When the gas-phase reaction Al(CH3CH(CH2)CH3)2(EtCp) → Al(CH3CH(CH2)CH3)(EtCp) + CH3CH(CH2)CH3 is calculated with ωB97M(2)//PBE0-D3(BJ) (remark: not checked against measurements), the ΔH_rxn at 298 K is 316.9 kJ/mol.
When the gas-phase reaction Hf(vinyl)4 → HfH(vinyl)3 + C2H2 is calculated with ωB97M-V//PBE0-D3(BJ) (remark: not checked against measurements), the heat of reaction at 298 K (ΔH, negative if exothermic) is 182.6 kJ/mol, the reaction free energy at 298 K and 1 bar is 146 kJ/mol, the reaction free energy at 500 K and 1 bar is 118 kJ/mol and the reaction free energy at 700 K and 1 bar is 89 kJ/mol.
When the gas-phase reaction CH3N(CH3)CH2CHCH2 → HN(CH3)2 + CH2CCH2 is calculated with r2SCAN-D4//PBE0-D3(BJ) (remark: not checked against measurements), the ΔH_rxn at 298 K is 110.9 kJ/mol.
We ran optB88-vdW//PBE0-D3(BJ) on the gas-phase reaction SiBr3CH3 → SiBr3 + CH3 (remark: not checked against measurements) and found that its ΔH_rxn at 298 K is 346.3 kJ/mol.
When the gas-phase reaction MoOBr → MoO + Br is calculated with PBE0-D3(BJ) (remark: not checked against measurements), the ΔH_rxn at 298 K is 397.9 kJ/mol and the reaction entropy ΔS at T = 298 K and p = 1 bar is 105 J/(mol K).
We ran PW6B95-D3(BJ)//ωB97X-D3(BJ) on the gas-phase reaction WF6 + Si(OH)2(OSiH3)2 → W(OSi(OH)(OSiH3)2)F5 + HF (second reactant: a molecular model of a geminal silanol; surface modeled: silica) (remark: not checked against measurements) and found that its heat of reaction ΔH at 298 K is -22.9 kJ/mol.
When the gas-phase reaction AsH2(tBu) → AsH3 + Me2C=CH2 is calculated with CCSD(T)//PBE0-D3(BJ) (remark: not checked against measurements), the heat of reaction at 298 K (ΔH, negative if exothermic) is 83.2 kJ/mol.
When the gas-phase reaction Ti(iPr)Cl3 → TiHCl3 + propene is calculated with PBE0-D3(BJ) (remark: not checked against measurements), the heat of reaction at 298 K (ΔH, negative if exothermic) is 153.5 kJ/mol and the reaction entropy ΔS_r (298 K, 1 bar) is 161 J/(mol K).
We ran ωB97M-V//ωB97X-D3(BJ) on the gas-phase reaction CH3C(O)OH + SiH(OSiH3)3 → H2 + Si(OSiH3)3(OC(O)(CH3)) (second reactant: a molecular model of a hydride; surface modeled: silica) (remark: not checked against measurements) and found that its heat of reaction ΔH at 298 K is -110.3 kJ/mol, its reaction free energy ΔG at 100 °C and 1 bar is -87.3 kJ/mol, its reaction free energy ΔG at 200 °C and 1 bar is -81.7 kJ/mol, its reaction free energy ΔG at 300 °C and 1 bar is -76.4 kJ/mol and its reaction free energy ΔG at 400 °C and 1 bar is -71.5 kJ/mol.
We ran CCSD(T)//PBE0-D3(BJ) on the gas-phase reaction Se(NEt2)2 → SeH(NEt2) + EtN=CHMe (remark: not checked against measurements) and found that its heat of reaction at 298 K (ΔH, negative if exothermic) is 30.6 kJ/mol.
We ran RPBE//PBE0-D3(BJ) on the gas-phase reaction RhCl(CO)2 → Rh(CO)2 + Cl (remark: not checked against measurements) and found that its ΔH_rxn at 298 K is 340.9 kJ/mol.
When the gas-phase reaction GaCl2(O2CH) → GaHCl2 + CO2 is calculated with ωB97M(2)//PBE0-D3(BJ) (remark: not checked against measurements), the heat of reaction at 298 K (ΔH, negative if exothermic) is 74.6 kJ/mol.
We ran PBE0-D3(BJ) on the gas-phase reaction MoCl5 + H2O → MoCl4(OH) + HCl (remark: not checked against measurements) and found that its heat of reaction at 298 K (ΔH, negative if exothermic) is 1.1 kJ/mol and its reaction entropy ΔS_r (298 K, 1 bar) is 11 J/(mol K).
When the gas-phase reaction TeH(NCO) → Te + HNCO is calculated with ωB97M-V//PBE0-D3(BJ) (remark: not checked against measurements; spin-orbit coupling is treated only roughly), the heat of reaction at 298 K (ΔH, negative if exothermic) is 43.9 kJ/mol, the reaction free energy at 298 K and 1 bar is 12 kJ/mol, the reaction free energy at 500 K and 1 bar is -11 kJ/mol and the reaction free energy at 700 K and 1 bar is -34 kJ/mol.
When the gas-phase protolysis RhCp(CO)2 + HI → RhI(CO)2 + CpH is calculated with CCSD(T)//ωB97X-D3(BJ) (remark: the same calculation in ωB97M-V missed its lab check on transition metals' reaction enthalpies), the heat of reaction ΔH at 298 K is 78.9 kJ/mol.
When the gas-phase reaction CH3C(CH3)2CH3 → CH3C(CH3)CH3 + CH3 is calculated with ωB97M-V//PBE0-D3(BJ), the ΔH_rxn at 298 K is 364.2 kJ/mol.
We ran r2SCAN-D4//ωB97X-D3(BJ) on the vapor-phase conversion of Co(CH2CHCH2)(CO)3 and Si2H6 into CoH(CO)3 and CH2CHCH2SiH2SiH3 by exchange of ligands (remark: not checked against measurements) and found that its heat of reaction ΔH at 298 K is 98.6 kJ/mol.
We ran rev-vdW-DF2//PBE0-D3(BJ) on the gas-phase reaction Al(C2H5)2(acac) → Al(C2H5)(acac) + C2H5 (acac: acetylacetonate) (remark: not checked against measurements) and found that its ΔH_rxn at 298 K is 296.4 kJ/mol.
When the gas-phase ligand exchange ZnCl2 + SiH3N(CH3)2 → Zn(N(CH3)2)Cl + SiH3Cl is calculated with r2SCAN-D4//ωB97X-D3(BJ) (remark: not checked against measurements), the heat of reaction ΔH at 298 K is 68.7 kJ/mol.
When the gas-phase reaction Ag(NEt2) → Ag(NHEt) + C2H4 is calculated with CCSD(T)//PBE0-D3(BJ) (remark: not checked against measurements), the heat of reaction at 298 K (ΔH, negative if exothermic) is 81.9 kJ/mol.
We ran CCSD(T)//PBE0-D3(BJ) on the gas-phase reaction PH2(iPr) → PH3 + propene (remark: not checked against measurements) and found that its heat of reaction at 298 K (ΔH, negative if exothermic) is 88.7 kJ/mol.
We ran CCSD(T)//PBE0-D3(BJ) on the gas-phase reaction Al(CH3)3 → Al(CH2)(CH3) + CH4 (remark: not checked against measurements) and found that its ΔH_rxn at 298 K is 253.8 kJ/mol.
When the formation of IrH(CH2CHCH2)Cl(CO)3 from Ir(CH2CHCH2)(CO)3 and HCl by gas-phase oxidative addition is calculated with ωB97M-V//ωB97X-D3(BJ) (remark: this method missed its lab check on transition metals' reaction enthalpies; the path may end in a higher isomer of the product), the heat of reaction ΔH at 298 K is -30.4 kJ/mol, the reaction free energy ΔG at 100 °C and 1 bar is 18.1 kJ/mol, the reaction free energy ΔG at 200 °C and 1 bar is 31.7 kJ/mol, the reaction free energy ΔG at 300 °C and 1 bar is 45.4 kJ/mol and the reaction free energy ΔG at 400 °C and 1 bar is 59.1 kJ/mol.
We ran r2SCAN+rVV10//PBE0-D3(BJ) on the gas-phase reaction Rh(CH2CHCHCH2)Cp → RhCp + CH2CHCHCH2 (remark: not checked against measurements) and found that its ΔH_rxn at 298 K is 354.4 kJ/mol.